{"formula": "RhCo4Ga5", "sg": "P4/mmm", "xc": "DFT-PBEsol", "remark": "without LO-TO splitting", "highest zone-center phonon [cm-1]": 263}